## Ru/o-Hf0.5Zr0.5O2/Ru stack in short circuit ((111)-oriented Pca2_1 film, (0001)-oriented metal), 6 cation planes thick, ordered alloy, hcp Ru strained to fit the film, abrupt single-domain model, polarization counted from cubic fluorite, with Ta in place of all the outermost cations and 1/2 O added for each outermost cation at its top interface
LDA on r²SCAN+rVV10 geometries results
remark: not checked against measurements
difference between the polarities in the two interfaces' mean electron barrier (polarized up minus down): -0.12 eV
energy difference between the polarities (polarized up minus down): -0.50 J/m²

## a shorted capacitor of polar (Pca21) Hf0.5Zr0.5O2 (001) between W(110) electrodes, 8 cation planes thick, ordered alloy, bcc W strained to fit the film, abrupt single-domain model, polarization counted from cubic fluorite, with W in place of all the outermost cations and 1 O added for each outermost cation at its top interface
LDA on r²SCAN+rVV10 geometries results
remark: not checked against measurements
difference between the polarities in the two interfaces' mean electron barrier (polarized up minus down): -0.61 eV
energy difference between the polarities (polarized up minus down): -0.39 J/m²

## Mo/o-Hf0.5Zr0.5O2/Mo stack in short circuit ((001)-oriented Pca2_1 film, (110)-oriented metal), 8 cation planes thick, ordered alloy, bcc Mo strained to fit the film, abrupt single-domain model, polarization counted from cubic fluorite, with 1/2 O added and 1/2 H added for each outermost cation at its top interface
TASK on r²SCAN+rVV10 geometries results
remark: not checked against measurements
difference between the polarities in the two interfaces' mean electron barrier (polarized up minus down): -0.10 eV

## a shorted capacitor of tetragonal (P4mm) PbTiO3 (001) between RuO2-ended SrRuO3(001) electrodes, 17 cation planes thick, ending in PbO, cubic perovskite SrRuO3 strained to fit the film, abrupt single-domain model, with Sr in place of all the outermost cations at its top interface
TASK on r²SCAN+rVV10 geometries results
remark: not checked against measurements; carriers spilled into the film in r2SCAN+rVV10, so barriers and fields reflect a pinned band edge, not the interface; sensitive to spin; a band edge is near the Fermi level in r2SCAN+rVV10, so carriers may spill into the film
difference between the polarities in the two interfaces' mean electron barrier (polarized up minus down): -0.54 eV